DFT results

| Compound | System | Theory | Remark | Switching energy barrier [meV per 4-atom cell] |
|---|---|---|---|---|
| an SnS-type monolayer of SiS | uniform polarization reversal at fixed lattice | DFT-PBEsol | not checked against measurements; the gap closes away from the polar form, so it's sensitive to the k-mesh | 636.33 |